DFT results

F added to a Si dangling bond backed by two C and one N, near the interface between nitrided SiO<sub>2</sub> and the (11-20) face of 4H-SiC (0.7 Å on the 4H-SiC side of interface 2) was studied in HISS (remark: one site in one model; the site was built around H, so may be tight; a lower structure may be missing; not checked against measurements), where its dissociation energy for release of a free F atom, defect charge q = 0 in both initial and final states equals 6.62 eV, its F binding energy E<sub>b</sub> (vs. free atom, positive = bound, E<sub>F</sub> at the 4H-SiC VBM) equals 4.96 eV, its E<sub>bind</sub>(F) (isolated-atom reference, exothermic positive, E<sub>F</sub> at midgap of 4H-SiC) equals 6.62 eV and its binding energy relative to an isolated F atom with the Fermi level at the conduction band minimum of 4H-SiC (positive = bound) equals 6.17 eV. Within DFT-HSE06, a Ge dangling bond (Ge_3≡Ge•) with added F near the GeO<sub>2</sub>/Ge(001) interface (z = 1.5 Å into Ge, with z = 0 at interface 2) (remark: one site in one model; the site was built around H, so may be tight; a lower structure may be missing; not checked against measurements) is found to have a dissociation energy for release of a free F atom, defect charge q = 0 in both initial and final states of 4.55 eV, an E<sub>b</sub> vs. free F atom (E<sub>F</sub> = E<sub>V</sub> of Ge, positive if bound) of 4.55 eV, a F detachment energy to a free atom (electron chemical potential at Ge midgap, positive if bound) of 4.24 eV and a F binding energy with respect to the isolated atom, Fermi energy at the conduction-band edge of Ge (positive if binding is favourable) of 3.90 eV.